Task: estimate the r²SCAN + one-dimensional multiphonon theory with HSE06 coupling result for the N<sub>C</sub> defect in diamond (carbon) (total spin moment of 0 μB in the +1 charge state and 1 μB in the 0 charge state) (remark: the carrier changes its orbital on the way; from an extrapolated curve; other routes probably dominate; near or past the s-wave limit, so it only shows fast capture; such values missed their lab check badly, and real capture can be far faster).
Answer: σ<sub>n</sub> (direct multiphonon, 300 K, q = +1) 1.7e-13 cm²

Task: estimate the ωB97X-D3(BJ) result for the transition state of the gas-phase protolysis TaH3(CH3O)2 + H2 → TaH4(CH3O) + CH3OH (singlet path).
Answer: absolute value of the imaginary frequency 1195 cm⁻¹, d(Ta–H) of the additional bond between the reactants 2.11 Å, Mayer bond order (MBO) of the additional Ta–H bond linking the reactants 0.20 and Hirshfeld group charge Q of the atoms originating from the first reactant 0.01 e

Task: estimate the PBEsol on rescaled r²SCAN geometries (VASP) result for Cd_Ag at the (111) CTB in cubic elemental silver in #225 (remark: not checked against measurements).
Answer: E<sub>seg</sub> at the site nearest the fault plane, negative for binding -0.016 eV

Task: estimate the r²SCAN+rVV10 result for a PbZr<sub>0.5</sub>Ti<sub>0.5</sub>O<sub>3</sub>(001) thin-film capacitor (polar tetragonal P4mm phase) with Ni-terminated NiAl(001) electrodes at zero bias (short circuit) (16 cation planes thick, ending in (Zr,Ti)O2 below and PbO above, ordered alloy, CsCl-type NiAl strained to fit the film, abrupt single-domain model, polarized toward the top interface, planes counted from the interface that the polarization points away from) (remark: not checked against measurements).
Answer: cation–anion polar displacement along the film normal in cation plane 7 0.34 Å, cation–anion polar displacement along the film normal in cation plane 8 0.45 Å, cation–anion polar displacement along the film normal in cation plane 9 0.34 Å, cation–anion polar displacement along the film normal in cation plane 10 0.45 Å, cation–anion polar displacement along the film normal in cation plane 11 0.34 Å and cation–anion polar displacement along the film normal in cation plane 12 0.45 Å

Task: estimate the DFT (LDA) result for 6-layer WS<sub>2</sub> in the AbA/BcB/AbA/BcB/CaC/AbA stacking order (anion positions in capital letters, lowest atomic plane first) (remark: not checked against measurements).
Answer: E<sub>VBM</sub> − E<sub>vac</sub> (top side) -5.393 eV and E<sub>C</sub> − E<sub>vac</sub>,top -4.502 eV

Task: estimate the HISS result for the (V<sub>Ga</sub>–In<sub>Ga</sub>) defect complex in gallium(III) nitride (total spin moment of 2 μB in the +1 charge state and 3 μB in the 0 charge state) (remark: the same atoms are lower as another defect; may be a broken-symmetry spin state; the spin is unsure; the carrier changes its orbital on the way; such barriers missed their lab check, and real ones can be far lower).
Answer: classical hole trapping barrier from configuration-coordinate potential energy curves, defect charge 0 before capture 0.11 eV and hole capture barrier from Marcus theory (initial charge state 0) 0.14 eV

Q: What does r²SCAN+rVV10 give for the reaction Ge-H* + SiCl4 → Ge-Cl* + SiHCl3 (ligand's swap with surface hydrogen) on Ge(100)-(2×1), with one H on each dimer atom (1.28 nm² cell)?
A: The d(Ge–Cl) at the TS (bond formed) is 2.55 Å, the d(Si–H) at the TS (bond formed) is 1.56 Å, the R(Ge-H) in the transition-state geometry, bond broken is 1.98 Å, the R(Si-Cl) in the transition-state geometry, bond broken is 2.21 Å and the lower bound on the TS imaginary frequency is 122 cm⁻¹.

Q: What does G0W0@ωB97X-D3(BJ)//ωB97X-D3(BJ) give for gaseous Hf(SiH3)Cl3 (name: trichloro(silyl)hafnium) (remark: not checked against measurements)?
A: The negative of the energy of occupied level 7 relative to vacuum, counted from the highest, degenerate levels grouped is 13.6 eV, the negative of the energy of occupied level 8 relative to vacuum, counted from the highest, degenerate levels grouped is 14.2 eV, the negative of the energy of occupied level 9 relative to vacuum, counted from the highest, degenerate levels grouped is 17.7 eV and the negative of the energy of occupied level 10 relative to vacuum, counted from the highest, degenerate levels grouped is 25.0 eV.

Q: What does PBE0-D3(BJ)/SMD//B3LYP-D4 give for the combined attack of H<sub>3</sub>PO<sub>4</sub>(aq) and H<sub>3</sub>O⁺(aq) that cleaves the Si–N bond in silicon nitride modeled as the cluster SiH(OH)<sub>2</sub>-NHSiH<sub>3</sub> (associative mechanism, 3 additional explicit waters, preformed etchant complex at 1 mol/L) (remark: this method missed its lab check; ωB97M-V's Si-N barriers are far below those from measured etch rates)?
A: The free energy of activation ΔG<sub>act</sub> (25 °C, max. rise from reactants or any prior minimum) is 18.7 kJ/mol and the per-bond log10 TST rate (rate in s⁻¹) for 1 M preassociated etchant at T = 25 °C is 9.5.

Q: What does r²SCAN molecular dynamics give for the recoil ejection of Br from the surface of initially clean amorphous HfO<sub>2</sub> in which O is replaced by 2 Br, 0.8 per square nanometre (momentum imparted along the outward normal to Br lying 0.40 Å below the uppermost atom and held to the surface by 2 Br-Hf bonds, 1.19 nm² surface cell at 0 K) (remark: not checked against measurements; the fragment may still share charge with the slab where its flight was stopped; a learned potential made the glass)?
A: The E<sub>th</sub> for recoil ejection is 6.39 eV and the threshold recoil energy divided by the unrelaxed removal energy is 1.22.

Q: What does optB88-vdW//rev-vdW-DF2 give for the elementary step Zn(C<sub>2</sub>H<sub>5</sub>)(dmap)* → Zn(C<sub>2</sub>H<sub>5</sub>)* + dmap* over the Ni(111) slab (dmap: 1-dimethylamino-2-propoxide) (remark: this method puts whole depositions too far uphill)?
A: The energy change of the surface reaction, each species adsorbed on its own is -0.34 eV.

Task: estimate the DFT-r2SCAN result for an O atom (bonded to 1 In and 3 Zn; 3.23 Å from the defect) at interstitial H (charge +1; as a hydroxyl; nearest metals Zn at 2.4 Å, In at 2.7 Å, In at 2.8 Å, In at 3.0 Å and In at 3.5 Å) in amorphous In-Zn-O with In:Zn = 5:1 (remark: such values missed their lab check; a learned potential made the glass).
Answer: ¹⁷O quadrupolar coupling constant C_Q -2.21 MHz and electric field gradient asymmetry parameter 0.01

Task: estimate the r²SCAN ΔSCF on HSE06 geometries result for an N atom (bonded to 3 Si at 1.76 to 1.80 Å; 5.1 Å from the defect's centre; 2.9 Å into the amorphous Si3N4 from the other interface) at an N vacancy (charge 0; spin moment 1 μB; 4.2 Å into the amorphous Si3N4 from the interface) in a stack of Si<sub>3</sub>N<sub>4</sub> on (111) silicon (remark: atoms' shifts narrowly missed their lab check; one small model of the interface; the mean of any spin-split line; atoms move off their sites).
Answer: nitrogen 1s binding energy minus its average over the interior of the amorphous Si<sub>3</sub>N<sub>4</sub> lacking the defect 0.15 eV

Task: estimate the PBEsol on HSE06 geometries result for the Hg<sub>Al</sub> defect in aluminium nitride (charge 0, spin 1/2, about C3v symmetry, nucleus: Hg with 4 N at 2.16 to 2.27 Å, part of the defect, 2.27 Å from the atom with the most spin).
Answer: Voronoi atomic spin population ρ 0.110 electrons

Task: estimate the rev-vdW-DF2 result for O<sub>3</sub> on PF<sub>3</sub>-precovered Ru(0001) (2.9 PF<sub>3</sub>/nm²) (surface cell area 1.02 nm²) (remark: an adsorbed state may be short-lived; only a state on top of the layer, and a chemisorbed one may have been missed; it may split as it lands).
Answer: q<sub>ads</sub> (Bader) -0.11 e, work function shift upon adsorption 0.42 eV and highest harmonic vibrational frequency of the adsorbate 1122 cm⁻¹

Task: estimate the binary-encounter-Bethe (BEB) theory on G0W0 levels//ωB97X-D3(BJ) result for gaseous Ru(CO)3(thf) (name: tricarbonyl(tetrahydrofuran)ruthenium) (remark: not checked against measurements).
Answer: maximum total EI cross section 28.6 Å² and energy of the electron-impact ionisation cross-section maximum 82 eV